{"formula": "C16H22F4I2N2", "sg": "P-1", "xc": "r2SCAN+rVV10", "shortest H–N bond length [angstrom]": 1.02, "shortest C–H bond length [angstrom]": 1.09, "shortest C–F bond length [angstrom]": 1.34, "shortest C–C bond length [angstrom]": 1.38, "shortest C–I bond length [angstrom]": 2.12}
{"formula": "La6Pd2C", "sg": "P21/c", "xc": "r²SCAN", "shortest La–C bond length [angstrom]": 2.58, "shortest La–Pd bond length [angstrom]": 2.94}
{"formula": "BaRh2In9", "sg": "P6/mmm", "xc": "r²SCAN", "shortest Rh–In bond length [angstrom]": 2.57, "shortest Ba–In bond length [angstrom]": 3.86}
{"formula": "Ca2RhCu2", "sg": "Immm", "xc": "r²SCAN", "shortest Cu–Cu bond length [angstrom]": 2.47, "shortest Rh–Cu bond length [angstrom]": 2.55, "shortest Ca–Cu bond length [angstrom]": 2.99}
{"formula": "NbCo3", "sg": "P63/mmc", "xc": "r²SCAN", "shortest Co–Co bond length [angstrom]": 2.46, "shortest Nb–Co bond length [angstrom]": 2.57}
{"formula": "Nb2NiSe2S4", "sg": "C2/m", "xc": "r2SCAN+rVV10", "shortest Ni–S bond length [angstrom]": 2.18, "shortest Ni–Se bond length [angstrom]": 2.32, "shortest Nb–S bond length [angstrom]": 2.49}
{"formula": "Co3NiP2", "sg": "Pmc21", "xc": "r²SCAN", "shortest Co–P bond length [angstrom]": 2.12, "shortest Ni–P bond length [angstrom]": 2.26}
{"formula": "MgIrAl2", "sg": "Cmcm", "xc": "r²SCAN", "shortest Ir–Al bond length [angstrom]": 2.52, "shortest Mg–Ir bond length [angstrom]": 2.67}
{"formula": "Sr2Ca2Zn", "sg": "I4/mmm", "xc": "r²SCAN", "shortest Sr–Zn bond length [angstrom]": 3.36, "shortest Ca–Ca bond length [angstrom]": 3.95}
{"formula": "Ca6N3IBr2", "sg": "P-3m1", "xc": "r²SCAN", "shortest Ca–N bond length [angstrom]": 2.47, "shortest Ca–Br bond length [angstrom]": 3.09, "shortest Ca–I bond length [angstrom]": 3.27}
{"formula": "UAuSi", "sg": "P-6m2", "xc": "r²SCAN", "shortest Au–Si bond length [angstrom]": 2.49, "shortest U–Au bond length [angstrom]": 3.18}
{"formula": "NaLiMoF6", "sg": "C2/c", "xc": "r2SCAN+U", "shortest Mo–F bond length [angstrom]": 1.94, "shortest Li–F bond length [angstrom]": 1.95, "shortest Na–F bond length [angstrom]": 2.27}
{"formula": "ScPdPt6", "sg": "P4/mmm", "xc": "r²SCAN", "shortest Pd–Pt bond length [angstrom]": 2.78, "shortest Pt–Pt bond length [angstrom]": 2.78, "shortest Sc–Pt bond length [angstrom]": 2.78}
{"formula": "La2Rh3IrSb4", "sg": "P-4m2", "xc": "r²SCAN", "shortest Rh–Sb bond length [angstrom]": 2.59, "shortest Ir–Sb bond length [angstrom]": 2.67, "shortest La–Sb bond length [angstrom]": 3.44}
{"formula": "CoSbS3", "sg": "Pnma", "xc": "r²SCAN", "shortest Co–S bond length [angstrom]": 2.24, "shortest Sb–S bond length [angstrom]": 2.51}
{"formula": "Zr2TiNi3PdAs4", "sg": "Pm", "xc": "r²SCAN", "shortest Ni–As bond length [angstrom]": 2.30, "shortest Pd–As bond length [angstrom]": 2.54, "shortest Zr–As bond length [angstrom]": 2.66, "shortest Ti–As bond length [angstrom]": 2.67}
{"formula": "Zr2Co2Cu", "sg": "Immm", "xc": "r²SCAN", "shortest Co–Co bond length [angstrom]": 2.22, "shortest Co–Cu bond length [angstrom]": 2.49, "shortest Zr–Co bond length [angstrom]": 2.59}
{"formula": "Pd8AgTe2", "sg": "C2/m", "xc": "r²SCAN", "shortest Pd–Te bond length [angstrom]": 2.59, "shortest Pd–Ag bond length [angstrom]": 2.76}
{"formula": "HoAuSn", "sg": "P63mc", "xc": "r²SCAN", "shortest Au–Sn bond length [angstrom]": 2.80, "shortest Ho–Au bond length [angstrom]": 2.96}
{"formula": "Cs2LiNp3O12", "sg": "R-3m", "xc": "r²SCAN", "shortest Np–O bond length [angstrom]": 1.81, "shortest Li–O bond length [angstrom]": 2.11, "shortest Cs–O bond length [angstrom]": 3.28}
{"formula": "Ca2PdAg6", "sg": "C2/m", "xc": "r²SCAN", "shortest Pd–Ag bond length [angstrom]": 2.67, "shortest Ag–Ag bond length [angstrom]": 2.82, "shortest Ca–Pd bond length [angstrom]": 2.92}
{"formula": "Y2RuSi2", "sg": "P4/mbm", "xc": "r²SCAN", "shortest Si–Si bond length [angstrom]": 2.46, "shortest Ru–Si bond length [angstrom]": 2.61, "shortest Y–Si bond length [angstrom]": 2.82}
{"formula": "Y4InAlO", "sg": "Cmcm", "xc": "r²SCAN", "shortest Y–O bond length [angstrom]": 2.30, "shortest Y–Al bond length [angstrom]": 3.13, "shortest Y–In bond length [angstrom]": 3.16}
{"formula": "EuZn2Ge2", "sg": "P4/nmm", "xc": "r²SCAN", "shortest Zn–Ge bond length [angstrom]": 2.43, "shortest Eu–Ge bond length [angstrom]": 3.28}